Calculated properties

We ran HSE06 on Hf₄CN₃ (space group R3̄m) and found that its bulk modulus K at the HSE06 level is 274 GPa, its shear modulus (HSE06) is 189 GPa and its Young's modulus E from the HSE06 hybrid functional is 461 GPa.
When BaYAgTe₃ (space group Cmcm) is calculated with HSE06+D3, the bulk modulus K at the HSE06 level is 44 GPa, the shear modulus (HSE06) is 25 GPa, the Young's modulus E from the HSE06 hybrid functional is 62 GPa, the average speed of sound is 2.153 km/s and the G_min is 13.9 GPa.
We ran HSE06 on MgCdZn₂Te₄ (space group I4̄2m) and found that its bulk modulus K at the HSE06 level is 42 GPa, its shear modulus (HSE06) is 18 GPa and its Young's modulus E from the HSE06 hybrid functional is 47.6 GPa.
We ran HSE06 on Na₄BaSb₂ (space group R3̄m) and found that its bulk modulus K at the HSE06 level is 24.1 GPa, its shear modulus (HSE06) is 16 GPa and its Young's modulus E from the HSE06 hybrid functional is 40 GPa.
When ScAlCO (space group R3̄m) is calculated with HSE06, the bulk modulus K at the HSE06 level is 187.4 GPa, the shear modulus (HSE06) is 132 GPa and the Young's modulus E from the HSE06 hybrid functional is 320 GPa.